r2SCAN run on YbAg2 [Imma, no. 74] finished: Yb 5d orbital occupancy per atom = 1.8, ytterbium 5d band centre (filled states only, Fermi level at zero) = -2.67 eV, Yb 4f orbital occupancy per atom = 13.8, ytterbium 4f band centre (filled states only, Fermi level at zero) = -0.30 eV, Ag 4d orbital occupancy per atom = 9.8, silver 4d band centre (filled states only, Fermi level at zero) = -5.10 eV